monoclinic ordered Mg0.5Zn0.5S0.25Se0.25Te0.5 (Pm) was studied in AM05, where its conduction-band effective mass equals 0.16 mₑ. Within DFT (PBE), rhombohedral scandium niobium cobalt antimonide ScNbCo2Sb2 (R3m) is found to have a conduction-band effective mass of 1.76 mₑ. monoclinic ordered Cd0.25Hg0.25Mg0.375Zn0.125Se (Cm) was studied in r2SCAN meta-GGA, where its conduction-band effective mass equals 0.12 mₑ. monoclinic ordered W0.5Mo0.5STe (Cm) was studied in GLLB-SC, where its conduction-band effective mass equals 0.58 mₑ. ZnCd4HgS6 (Pm) was studied in DFT (PBEsol), where its conduction-band effective mass equals 0.09 mₑ. Within DFT (PBE), triclinic ordered Si0.5Ge1.5N2O (P1) is found to have a conduction-band effective mass of 0.38 mₑ. Within r2SCAN+D4, monoclinic Ga2Al2SiO8 (C2/m) is found to have a conduction-band effective mass of 0.36 mₑ. A sheet of 4H-cadmium diiodide (layer count 1) was studied in PBE+D3(BJ), where its conduction-band effective mass equals 0.47 mₑ. rhombohedral gallium lanthanum yttrium oxide Ga2LaYO6 (R32) was studied in r2SCAN meta-GGA, where its conduction-band effective mass equals 0.51 mₑ. YSc2In3N6 (C2/m) was studied in DFT (PBE), where its conduction-band effective mass equals 0.20 mₑ. Within DFT (PBEsol), monoclinic indium gallium scandium nitride In3GaSc2N6 (Cm) is found to have a conduction-band effective mass of 0.18 mₑ. monoclinic ordered HgIn0.5Ga1.5Se4 (C2) was studied in mBJ, where its conduction-band effective mass equals 0.19 mₑ. Within r2SCAN+D3(BJ), NaLiSi4N6 (Cm) is found to have a conduction-band effective mass of 0.49 mₑ. Within DFT (PBEsol), Cd2Mg7ZnTe10 (Pm) is found to have a conduction-band effective mass of 0.14 mₑ. triclinic ordered ZnSn0.25Ge0.25Si0.5N2 (P1) was studied in DFT (PBE), where its conduction-band effective mass equals 0.22 mₑ. Within PBE+D3(BJ), monoclinic titanic chloride (P2/c) (remark: doubtful) is found to have a conduction-band effective mass of 3.78 mₑ. Within rVV10, monoclinic SnPbGe2Se3S (Cm) is found to have a conduction-band effective mass of 0.33 mₑ. Within DFT (PBE), rhombohedral ordered In0.5AlGa0.5O3 (R3) is found to have a conduction-band effective mass of 0.30 mₑ. Within r2SCAN+D4, a sheet of rhombohedral magnesium thioaluminate (R-3m) (layer count 1) is found to have a conduction-band effective mass of 0.35 mₑ. monoclinic yttrium scandium indium nitride YScInN3 (C2/m) was studied in DFT (PBEsol), where its conduction-band effective mass equals 0.39 mₑ. Within PBE+D3(BJ), triclinic Se2S7 (P1) (remark: doubtful: the result may have an error that comes from the set-up or the analysis) is found to have a conduction-band effective mass of 1.87 mₑ. Within rev-vdW-DF2, a sheet of monoclinic CdSnI3Br (Cm) (2 layers thick) is found to have a conduction-band effective mass of 0.41 mₑ. Be2BrCl3 (Cm) was studied in rev-vdW-DF2, where its conduction-band effective mass equals 0.41 mₑ. Ga4Al2P3N3 (C222) was studied in DFT (PBEsol), where its conduction-band effective mass equals 0.16 mₑ. monoclinic gallium metaphosphate (Cc) was studied in DFT-LDA, where its conduction-band effective mass equals 0.58 mₑ. Within r2SCAN+rVV10, AgP2SbSe6 (C2) is found to have a conduction-band effective mass of 0.64 mₑ. Within PBE+D3(BJ), a sheet of rhombohedral gallium monotelluride (R3m) (layer count 1) is found to have a conduction-band effective mass of 0.28 mₑ. Within DFT (PBEsol), rhombohedral ordered PbS0.2Se0.4Te0.4 (R3m) is found to have a conduction-band effective mass of 0.12 mₑ. orthorhombic ordered W0.5Mo0.5Te2 (Pmmn) was studied in rev-vdW-DF2 (remark: doubtful), where its conduction-band effective mass equals 0.47 mₑ. rhombohedral indium aluminum oxide InAlO3 (R3c) was studied in DFT (PBEsol), where its conduction-band effective mass equals 0.28 mₑ. Within PBE+D3(BJ), RbO (Immm) is found to have a conduction-band effective mass of 0.67 mₑ. Within PBE+D3(BJ), tetragonal ordered AuBr0.5Cl0.5 (I-4m2) is found to have a conduction-band effective mass of 0.20 mₑ.